We ran PBEsol on HSE06 geometries on a substitutional N impurity at the O site next to a H interstitial (N_O–H_i) in monoclinic zirconium dioxide (charge +1, spin 1/2, on the O site with 3 Zr at a mean 2.09 Å, about C1 symmetry, nucleus: Zr with 6 O at 2.10 to 2.22 Å, 1 N at 2.22 Å and 1 H at 2.38 Å, 2.22 Å from the atom with the most spin) (remark: this charge is never the stable one; the sign means little, as η is near 1) and found that its ⁹¹Zr quadrupole coupling constant C_Q is 14.5 MHz.